Calculated properties

With HISS, we obtain for Ta on the Hf site (Ta_{Hf}) (site 3 of 3) in triclinic Hf₅Ti₂C₇ [No. 2] (1 out of 10) a density of states within about 0.4 eV of the Fermi level of 0.097 states/eV per atom.

Calculations on monoclinic BaMnGa₂Ge [No. 10] with r2SCAN+SOC yield a density of states within about 0.4 eV of the Fermi level of 0.364 states/eV per atom.

Calculations on Zr on the Y site (Zr_{Y}) in triclinic Y₂C₂Se [No. 2] (1 out of 12) with r²SCAN yield a density of states within about 0.4 eV of the Fermi level of 0.284 states/eV per atom.

Calculations on rhombohedral Y₂Rh₃Si [No. 166] with HSE06 yield a density of states within about 0.4 eV of the Fermi level of 0.400 states/eV per atom.